Formula  Space group  Case  Functional  Calculated min. direct gap [eV]
BeMgO2  P3m1  (11-20) surface, 4.5 Å film  DFT-LDA  3.292